{"formula": "monoclinic F6FeSr2", "sg": "P2_1/c, #14", "xc": "r²SCAN+U", "rms displacement of F along the a axis at 298 K [Å]": 0.131, "rms vibrational amplitude of F in the b direction at 298 K [Å]": 0.116, "u_rms,∥c(F, 298 K) [Å]": 0.120}
{"formula": "orthorhombic ordered Sr0.5Ca1.5Si", "sg": "Pmc2_1, #26", "xc": "r²SCAN", "rms displacement of Si along the a axis at 298 K [Å]": 0.105, "rms vibrational amplitude of Si in the b direction at 298 K [Å]": 0.104, "u_rms,∥c(Si, 298 K) [Å]": 0.110}
{"formula": "SmCrO3", "sg": "Pnma", "xc": "r²SCAN+U", "rms displacement of O along the a axis at 298 K [Å]": 0.072, "rms vibrational amplitude of O in the b direction at 298 K [Å]": 0.072, "u_rms,∥c(O, 298 K) [Å]": 0.071}
{"formula": "orthorhombic Na2O3Pt", "sg": "Fddd, #70", "xc": "r²SCAN", "rms displacement of O along the a axis at 298 K [Å]": 0.074, "rms vibrational amplitude of O in the b direction at 298 K [Å]": 0.072, "u_rms,∥c(O, 298 K) [Å]": 0.072}
{"formula": "Fe3OF5", "sg": "C2/m", "xc": "r²SCAN+U", "rms displacement of F along the a axis at 298 K [Å]": 0.105, "rms vibrational amplitude of F in the b direction at 298 K [Å]": 0.102, "u_rms,∥c(F, 298 K) [Å]": 0.110}
{"formula": "monoclinic Al10Ba3O20Pt", "sg": "C2/m, #12", "xc": "r²SCAN", "rms displacement of Al along the a axis at 298 K [Å]": 0.067, "rms vibrational amplitude of Al in the b direction at 298 K [Å]": 0.064, "u_rms,∥c(Al, 298 K) [Å]": 0.062, "rms displacement of O along the a axis at 298 K [Å]": 0.085, "rms vibrational amplitude of O in the b direction at 298 K [Å]": 0.080, "u_rms,∥c(O, 298 K) [Å]": 0.082}
{"formula": "orthorhombic NTi3Zn", "sg": "Cmcm, #63", "xc": "r²SCAN", "rms displacement of Ti along the a axis at 298 K [Å]": 0.062, "rms vibrational amplitude of Ti in the b direction at 298 K [Å]": 0.065, "u_rms,∥c(Ti, 298 K) [Å]": 0.064, "rms displacement of Zn along the a axis at 298 K [Å]": 0.088, "rms vibrational amplitude of Zn in the b direction at 298 K [Å]": 0.070, "u_rms,∥c(Zn, 298 K) [Å]": 0.067}
{"formula": "Zr3N2", "sg": "Immm", "xc": "r²SCAN", "rms displacement of Zr along the a axis at 298 K [Å]": 0.055, "rms vibrational amplitude of Zr in the b direction at 298 K [Å]": 0.062, "u_rms,∥c(Zr, 298 K) [Å]": 0.058, "rms displacement of N along the a axis at 298 K [Å]": 0.064, "rms vibrational amplitude of N in the b direction at 298 K [Å]": 0.064, "u_rms,∥c(N, 298 K) [Å]": 0.066}
{"formula": "monoclinic ordered Hf0.5Ti0.5S2", "sg": "C2/m, #12", "xc": "r²SCAN+rVV10", "rms displacement of Hf along the a axis at 298 K [Å]": 0.115, "rms vibrational amplitude of Hf in the b direction at 298 K [Å]": 0.073, "u_rms,∥c(Hf, 298 K) [Å]": 0.090, "rms displacement of Ti along the a axis at 298 K [Å]": 0.124, "rms vibrational amplitude of Ti in the b direction at 298 K [Å]": 0.121, "u_rms,∥c(Ti, 298 K) [Å]": 0.098}
{"formula": "Sr2Cu2ZnO2Se2", "sg": "I4/mmm", "xc": "r²SCAN", "u_rms,∥c(O, 298 K) [Å]": 0.112, "√⟨u_⊥c²⟩ of O at 298 K [Å]": 0.088, "u_rms,∥c(Se, 298 K) [Å]": 0.106, "√⟨u_⊥c²⟩ of Se at 298 K [Å]": 0.097}
{"formula": "orthorhombic Ga2O5Sr2", "sg": "Pbca, #61", "xc": "r²SCAN", "rms displacement of O along the a axis at 298 K [Å]": 0.094, "rms vibrational amplitude of O in the b direction at 298 K [Å]": 0.091, "u_rms,∥c(O, 298 K) [Å]": 0.096}
{"formula": "monoclinic CuIn5S8", "sg": "C2, #5", "xc": "r²SCAN", "rms displacement of S along the a axis at 298 K [Å]": 0.120, "rms vibrational amplitude of S in the b direction at 298 K [Å]": 0.118, "u_rms,∥c(S, 298 K) [Å]": 0.116}
{"formula": "hexagonal GePd2", "sg": "P-62m, #189", "xc": "r²SCAN", "u_rms,∥c(Pd, 298 K) [Å]": 0.096, "√⟨u_⊥c²⟩ of Pd at 298 K [Å]": 0.099, "u_rms,∥c(Ge, 298 K) [Å]": 0.107, "√⟨u_⊥c²⟩ of Ge at 298 K [Å]": 0.083}
{"formula": "MnSiO3", "sg": "Pbcn", "xc": "r²SCAN+U", "rms displacement of Mn along the a axis at 298 K [Å]": 0.093, "rms vibrational amplitude of Mn in the b direction at 298 K [Å]": 0.093, "u_rms,∥c(Mn, 298 K) [Å]": 0.080, "rms displacement of Si along the a axis at 298 K [Å]": 0.068, "rms vibrational amplitude of Si in the b direction at 298 K [Å]": 0.083, "u_rms,∥c(Si, 298 K) [Å]": 0.067}
{"formula": "tetragonal AlO2SY", "sg": "P4mm, #99", "xc": "r²SCAN", "u_rms,∥c(S, 298 K) [Å]": 0.065, "√⟨u_⊥c²⟩ of S at 298 K [Å]": 0.079}
{"formula": "Sr2MgSb2", "sg": "Cmc21", "xc": "r²SCAN+rVV10", "rms displacement of Sb along the a axis at 298 K [Å]": 0.092, "rms vibrational amplitude of Sb in the b direction at 298 K [Å]": 0.106, "u_rms,∥c(Sb, 298 K) [Å]": 0.128}
{"formula": "rhombohedral FeNiSb2Ti2", "sg": "R3m, #160", "xc": "r²SCAN", "u_rms,∥c(Sb, 298 K) [Å]": 0.062, "√⟨u_⊥c²⟩ of Sb at 298 K [Å]": 0.062}
{"formula": "monoclinic FNpO4P", "sg": "P2_1/c, #14", "xc": "r²SCAN", "rms displacement of O along the a axis at 298 K [Å]": 0.113, "rms vibrational amplitude of O in the b direction at 298 K [Å]": 0.087, "u_rms,∥c(O, 298 K) [Å]": 0.104, "rms displacement of F along the a axis at 298 K [Å]": 0.182, "rms vibrational amplitude of F in the b direction at 298 K [Å]": 0.099, "u_rms,∥c(F, 298 K) [Å]": 0.082}
{"formula": "tetragonal ordered Sr0.5Ca0.5GaN", "sg": "P4mm, #99", "xc": "r²SCAN", "u_rms,∥c(N, 298 K) [Å]": 0.077, "√⟨u_⊥c²⟩ of N at 298 K [Å]": 0.096}
{"formula": "La3CoGaS7", "sg": "P63", "xc": "r²SCAN", "u_rms,∥c(La, 298 K) [Å]": 0.105, "√⟨u_⊥c²⟩ of La at 298 K [Å]": 0.090, "u_rms,∥c(Co, 298 K) [Å]": 0.105, "√⟨u_⊥c²⟩ of Co at 298 K [Å]": 0.103, "u_rms,∥c(Ga, 298 K) [Å]": 0.082, "√⟨u_⊥c²⟩ of Ga at 298 K [Å]": 0.099}
{"formula": "low-temperature 2H-BaMnO3", "xc": "r²SCAN+U", "u_rms,∥c(Ba, 298 K) [Å]": 0.126, "√⟨u_⊥c²⟩ of Ba at 298 K [Å]": 0.087, "u_rms,∥c(Mn, 298 K) [Å]": 0.075, "√⟨u_⊥c²⟩ of Mn at 298 K [Å]": 0.073, "u_rms,∥c(O, 298 K) [Å]": 0.093, "√⟨u_⊥c²⟩ of O at 298 K [Å]": 0.089}
{"formula": "orthorhombic AlO5TiY", "sg": "Pbam, #55", "xc": "r²SCAN", "rms displacement of Y along the a axis at 298 K [Å]": 0.066, "rms vibrational amplitude of Y in the b direction at 298 K [Å]": 0.058, "u_rms,∥c(Y, 298 K) [Å]": 0.062, "rms displacement of Al along the a axis at 298 K [Å]": 0.065, "rms vibrational amplitude of Al in the b direction at 298 K [Å]": 0.059, "u_rms,∥c(Al, 298 K) [Å]": 0.056}
{"formula": "orthorhombic Na2O3Si", "sg": "Cmc2_1, #36", "xc": "r²SCAN", "rms displacement of Na along the a axis at 298 K [Å]": 0.107, "rms vibrational amplitude of Na in the b direction at 298 K [Å]": 0.111, "u_rms,∥c(Na, 298 K) [Å]": 0.106, "rms displacement of Si along the a axis at 298 K [Å]": 0.079, "rms vibrational amplitude of Si in the b direction at 298 K [Å]": 0.074, "u_rms,∥c(Si, 298 K) [Å]": 0.068}
{"formula": "rhombohedral NiO8Se2Sr", "sg": "R-3, #148", "xc": "r²SCAN+U", "u_rms,∥c(O, 298 K) [Å]": 0.114, "√⟨u_⊥c²⟩ of O at 298 K [Å]": 0.102}